* α-cristobalite SiO2(101) slab bearing 4.9 single silanols (≡Si-OH) per square nanometer of surface, band of the symmetric Si-C stretch of CH3 bonded to Si (mixed with the Si-O stretch of O bonded to C and Si; motion of the slab's own bonds; one mode per cell) at the reacting site after the step O-H* + SiMe3(OMe) → O-SiMe2(OMe)* + CH4, 1.6 nm² surface cell: DFT-PBEsol (remark: such values missed their lab check in r2SCAN+rVV10; the product may have lower forms; less sure, as it couples to atoms that were held) band position (harmonic approximation) 582 cm^-1